With r2SCAN with a full core hole, we obtain for an O atom (neighbours Ga at 1.85 Å (which has 4 O), Zn at 1.96 Å (4 O), Zn at 2.03 Å (4 O), In at 2.35 Å (6 O)) in InGaZnO4 in the amorphous state (defect-free, quenched sample 3, 1 eV broadening, energy scale calibrated to ZnO's measured peak) (remark: not checked against measurements; a learned potential made the glass) an O K-edge σ_abs at peak 1 of 3 of 1.05 Mb, a σ_abs at O K-edge peak 2 of 3 of 1.16 Mb and an oxygen K-edge X-ray absorption cross section at peak 3 of 3 of 0.33 Mb.